Al2 Co1 Ta1 (space group P4/mmm, #123) | r²SCAN | volume per atom: 13.8 Å³ per atom
ordered Ba0.5Sr1.5RhH5 (space group Pmm2, #25) | PBEsol | volume per atom: 14.0 Å³ per atom